| Formula | Symmetry | Method | Remark | Result |
|---|---|---|---|---|
| CrFePt2Pd2Cu2 | C222 | PET-OMat-S (machine-learned potential) | not the ground state | Hill-averaged shear modulus G_H 70.69 GPa; isotropic Young's modulus in the Voigt–Reuss–Hill (VRH) scheme 186.4 GPa; maximum phonon frequency at Γ (simulation cell) 241.1 cm⁻¹; mixing enthalpy with respect to I-4m2 FePtPdCu and I-4m2 CrPtPdCu 5.968 meV atom⁻¹; Poisson's ratio ν_H in the Hill approximation 0.319; longitudinal wave velocity of the polycrystalline aggregate 4.620 km/s |
| AlGa2In3P6 | P3m1, no. 156 | PET-MAD-S 1.6 (machine-learned potential) | - | Hill-averaged shear modulus G_H 38.21 GPa; isotropic Young's modulus in the Voigt–Reuss–Hill (VRH) scheme 97.40 GPa; elastic stiffness constant C11 125.3 GPa; elastic stiffness constant C12 50.93 GPa; elastic stiffness constant C13 34.64 GPa; elastic stiffness constant C33 158.0 GPa |
| AlGaLa6Tl4 | C2/m, no. 12 | PET-OMat-S (machine-learned potential) | - | Hill-averaged shear modulus G_H 14.19 GPa; isotropic Young's modulus in the Voigt–Reuss–Hill (VRH) scheme 38.65 GPa; maximum phonon frequency at Γ (simulation cell) 181.3 cm⁻¹; mixing enthalpy with respect to P-3m1 La3Tl2Ga and P-3m1 La3Tl2Al -0.156 meV atom⁻¹; Poisson's ratio ν_H in the Hill approximation 0.362; longitudinal wave velocity of the polycrystalline aggregate 2.870 km/s |
| Mn3CdN | Pm-3m | PET-OMat-S (machine-learned potential) | not the ground state | Hill-averaged shear modulus G_H 30.77 GPa; isotropic Young's modulus in the Voigt–Reuss–Hill (VRH) scheme 84.44 GPa; elastic stiffness constant C11 135.3 GPa; elastic stiffness constant C12 97.55 GPa; elastic stiffness constant C44 42.65 GPa; Poisson's ratio ν_H in the Hill approximation 0.372 |
| ScInN2 | Pmmn | PET-OMAD-S (machine-learned potential) | - | Hill-averaged shear modulus G_H 106.1 GPa; isotropic Young's modulus in the Voigt–Reuss–Hill (VRH) scheme 265.4 GPa; Poisson's ratio ν_H in the Hill approximation 0.250; longitudinal wave velocity of the polycrystalline aggregate 6.959 km/s; v_t (polycrystal) 4.017 km/s; Debye temperature derived from elastic moduli 582.4 K |
| BiCaPd | F-43m, no. 216 | PET-OMAD-S (machine-learned potential) | - | Hill-averaged shear modulus G_H 27.10 GPa; isotropic Young's modulus in the Voigt–Reuss–Hill (VRH) scheme 70.49 GPa; elastic stiffness constant C11 105.1 GPa; elastic stiffness constant C12 35.74 GPa; elastic stiffness constant C44 22.96 GPa; Poisson's ratio ν_H in the Hill approximation 0.300 |
| CoNiP4W2 | P-3m1, no. 164 | SevenNet-0 (machine-learned potential) | - | Hill-averaged shear modulus G_H 38.32 GPa; isotropic Young's modulus in the Voigt–Reuss–Hill (VRH) scheme 107.3 GPa; elastic stiffness constant C11 190.9 GPa; elastic stiffness constant C12 162.1 GPa; elastic stiffness constant C13 164.8 GPa; elastic stiffness constant C33 288.0 GPa |
| CrNi2Pd | P4/mmm, no. 123 | MACE-MPA-0 (machine-learned potential) | - | Hill-averaged shear modulus G_H 96.62 GPa; isotropic Young's modulus in the Voigt–Reuss–Hill (VRH) scheme 243.7 GPa; elastic stiffness constant C11 267.6 GPa; elastic stiffness constant C12 124.7 GPa; elastic stiffness constant C13 126.5 GPa; elastic stiffness constant C33 241.7 GPa |
| KBeP | P-6m2 | PET-MAD-S 1.6 (machine-learned potential) | - | Hill-averaged shear modulus G_H 38.44 GPa; isotropic Young's modulus in the Voigt–Reuss–Hill (VRH) scheme 91.64 GPa; elastic stiffness constant C11 143.2 GPa; elastic stiffness constant C12 27.08 GPa; elastic stiffness constant C13 10.13 GPa; elastic stiffness constant C33 84.43 GPa |
| As2In5Sb3 | I-4m2, no. 119 | PET-OMAD-S (machine-learned potential) | - | Hill-averaged shear modulus G_H 21.09 GPa; isotropic Young's modulus in the Voigt–Reuss–Hill (VRH) scheme 54.91 GPa; elastic stiffness constant C11 79.82 GPa; elastic stiffness constant C12 22.01 GPa; elastic stiffness constant C13 37.71 GPa; elastic stiffness constant C33 61.45 GPa |
| AlBiCaO | P63mc, no. 186 | PET-MAD-S 1.6+D3(BJ) (machine-learned potential) | - | Hill-averaged shear modulus G_H 33.37 GPa; isotropic Young's modulus in the Voigt–Reuss–Hill (VRH) scheme 83.61 GPa; elastic stiffness constant C11 111.3 GPa; elastic stiffness constant C12 40.01 GPa; elastic stiffness constant C13 30.05 GPa; elastic stiffness constant C33 89.30 GPa |
| BaGa2LuPd2 | P-3m1, no. 164 | PET-MAD-S 1.6 (machine-learned potential) | - | Hill-averaged shear modulus G_H 25.02 GPa; isotropic Young's modulus in the Voigt–Reuss–Hill (VRH) scheme 66.60 GPa; elastic stiffness constant C11 121.5 GPa; elastic stiffness constant C12 58.35 GPa; elastic stiffness constant C13 40.90 GPa; elastic stiffness constant C33 84.23 GPa |